| crystal | method | remark | interstitial B Em ∥ [1-100] [eV] | interstitial B Em ∥ [11-2-6] [eV] |
|---|---|---|---|---|
| boron diffusion along the (11-21)[1-100] symmetric tilt grain boundary in hexagonal close-packed ruthenium | RPBE | the same calculation in r2SCAN missed its lab check | 1.07 | 1.26 |